Calculations on antiperovskite Ba3SnO (space group Pm-3m) with r2SCAN+rVV10 yield an average net Bader charge per Ba atom of 1.22 e, an average net Bader charge per Sn atom of -2.16 e and an average net Bader charge per O atom of -1.49 e.
With DFT (r2SCAN), we obtain for Ni<sub>6</sub>GaGe (space group P4/mmm) an average net Bader charge per Ni atom of -0.11 e, an average net Bader charge per Ga atom of 0.46 e and an average net Bader charge per Ge atom of 0.22 e.
With r2SCAN+rVV10, we obtain for CsK<sub>3</sub>Zn<sub>4</sub>Cl<sub>12</sub> (space group R32) an average net Bader charge per Cs atom of 0.90 e, an average net Bader charge per K atom of 0.87 e, an average net Bader charge per Zn atom of 1.16 e and an average net Bader charge per Cl atom of -0.68 e.
With DFT (r2SCAN), we obtain for HfMn<sub>2</sub>SiC (space group Cmcm) an average net Bader charge per Hf atom of 1.95 e, an average net Bader charge per Mn atom of 0.26 e, an average net Bader charge per Si atom of -0.72 e and an average net Bader charge per C atom of -1.75 e.
Calculations on Ag<sub>3</sub>SiF<sub>8</sub> (space group C222) with DFT (r2SCAN) yield an average net Bader charge per Ag atom of 0.98 e, an average net Bader charge per Si atom of 3.41 e and an average net Bader charge per F atom of -0.79 e.
With DFT (r2SCAN), we obtain for MgHfPt<sub>2</sub> (space group P4/mmm) an average net Bader charge per Mg atom of 1.61 e, an average net Bader charge per Hf atom of 1.91 e and an average net Bader charge per Pt atom of -1.76 e.
Calculations on Sr<sub>2</sub>Rh<sub>2</sub>Sn (space group C2/c) with DFT (r2SCAN) yield an average net Bader charge per Sr atom of 1.30 e, an average net Bader charge per Rh atom of -1.18 e and an average net Bader charge per Sn atom of -0.23 e.
With DFT (r2SCAN), we obtain for Hf2MnPt (space group P4/mmm) an average net Bader charge per Hf atom of 1.38 e, an average net Bader charge per Mn atom of -0.65 e and an average net Bader charge per Pt atom of -2.10 e.
Calculations on CrFe7Al4 (space group P-3m1) with DFT (r2SCAN) yield an average net Bader charge per Cr atom of 0.35 e, an average net Bader charge per Fe atom of -0.80 e and an average net Bader charge per Al atom of 1.31 e.
Calculations on CsHgI (space group P-3m1) with r2SCAN+rVV10 yield an average net Bader charge per Cs atom of 0.81 e, an average net Bader charge per Hg atom of -0.06 e and an average net Bader charge per I atom of -0.75 e.
Calculations on Ta<sub>4</sub>Co<sub>4</sub>Si<sub>7</sub> (space group I4/mmm) with DFT (r2SCAN) yield an average net Bader charge per Ta atom of 1.07 e, an average net Bader charge per Co atom of -0.73 e and an average net Bader charge per Si atom of -0.20 e.
With r2SCAN+rVV10, we obtain for ReTe<sub>2</sub>Cl<sub>4</sub> (space group I-4) an average net Bader charge per Re atom of 0.60 e, an average net Bader charge per Te atom of 0.71 e and an average net Bader charge per Cl atom of -0.51 e.
Calculations on Ni2B (space group C2/m) with DFT (r2SCAN) yield an average net Bader charge per Ni atom of 0.09 e and an average net Bader charge per B atom of -0.18 e.
With DFT (r2SCAN), we obtain for Mo<sub>6</sub>Fe<sub>7</sub> mu phase an average net Bader charge per Mo atom of 0.24 e and an average net Bader charge per Fe atom of -0.21 e.
Calculations on Mn<sub>3</sub>Si<sub>5</sub> (space group P-4n2) with DFT (r2SCAN) yield an average net Bader charge per Mn atom of -0.13 e and an average net Bader charge per Si atom of 0.08 e.
Calculations on KBiHgBr<sub>6</sub> (space group P312) with r2SCAN+rVV10 yield an average net Bader charge per K atom of 0.85 e, an average net Bader charge per Bi atom of 1.54 e, an average net Bader charge per Hg atom of 0.80 e and an average net Bader charge per Br atom of -0.53 e.
With DFT (r2SCAN), we obtain for K<sub>2</sub>YNpO<sub>6</sub> (space group Fm-3m) an average net Bader charge per K atom of 0.86 e, an average net Bader charge per Y atom of 2.26 e, an average net Bader charge per Np atom of 2.94 e and an average net Bader charge per O atom of -1.15 e.
With DFT (r2SCAN), we obtain for Y5Rh6Zn (space group Immm) an average net Bader charge per Y atom of 1.60 e, an average net Bader charge per Rh atom of -1.36 e and an average net Bader charge per Zn atom of 0.14 e.
Calculations on B2 TiIr with DFT (r2SCAN) yield an average net Bader charge per Ti atom of 1.55 e and an average net Bader charge per Ir atom of -1.55 e.
Calculations on Pd<sub>5</sub>In (space group C2/m) with DFT (r2SCAN) yield an average net Bader charge per Pd atom of -0.17 e and an average net Bader charge per In atom of 0.87 e.
Calculations on Sr<sub>2</sub>RhTaO<sub>6</sub> (space group I4/m) with DFT (r2SCAN) yield an average net Bader charge per Sr atom of 1.64 e, an average net Bader charge per Rh atom of 1.45 e, an average net Bader charge per Ta atom of 2.94 e and an average net Bader charge per O atom of -1.28 e.
With r2SCAN+rVV10, we obtain for Bi3Te2S (space group P-3m1) an average net Bader charge per Bi atom of 0.65 e, an average net Bader charge per Te atom of -0.57 e and an average net Bader charge per S atom of -0.81 e.
Calculations on Zr<sub>2</sub>AgZn (space group P4mm) with DFT (r2SCAN) yield an average net Bader charge per Ag atom of -0.76 e and an average net Bader charge per Zn atom of -0.37 e.
With DFT (r2SCAN), we obtain for Li<sub>2</sub>HfZrIr<sub>2</sub>Ge<sub>2</sub> (space group P-4m2) an average net Bader charge per Li atom of 0.84 e, an average net Bader charge per Hf atom of 1.56 e, an average net Bader charge per Zr atom of 1.52 e, an average net Bader charge per Ir atom of -1.96 e and an average net Bader charge per Ge atom of -0.42 e.